PBEsol+DMFT run on cubic MnFe2Si in No. 225, +3% biaxial strain in the (001) plane, other dimensions held finished: largest lasting moment of a d shell in the paramagnet = 2.813 μB, largest instantaneous moment of a d shell = 3.130 μB